{"compound": "bare AlN(10-10) surface", "system": "N atom (bonded to 2 H and N, and to Al of the surface; donating an H bond to N; one of 2 alike) of intact adsorbed N2H4, adsorption density 1.08 nm⁻²", "method": "r2SCAN+rVV10", "N-H bond length (min) [Å]": 1.02, "largest bond length d(N–H) [Å]": 1.06, "bonded N–N distance [Å]": 1.49, "N(adsorbate)-Al(surface) bond distance [Å]": 2.08, "H···acceptor distance of the hydrogen bond donated to N [Å]": 1.87, "height relative to the topmost heavy atom of the surface before adsorption [Å]": 1.6}
{"compound": "(101) surface of α-cristobalite SiO2 bearing 2.4 trimethylsiloxy and 2.4 OH groups per square nanometer", "system": "N atom (in a molecule with no bond to the surface; bonded to 2 H and N; accepting an H bond from O) of intact adsorbed N2H4, adsorption density 0.61 nm⁻²", "method": "r2SCAN+rVV10", "remark": "one of several forms of this termination", "N-H bond length (min) [Å]": 1.01, "largest bond length d(N–H) [Å]": 1.02, "bonded N–N distance [Å]": 1.44, "d(H···A) of the H-bond accepted from O [Å]": 1.64, "height relative to the topmost heavy atom of the surface before adsorption [Å]": -1.9}